[PBEsol at r²SCAN's lattice] wurtzite BeO in #186, O vacancy paired with B substituting for Be, +1 charge state, C_3v configuration: average B–O bond length over 3 bonds to the defect B = 1.524 Å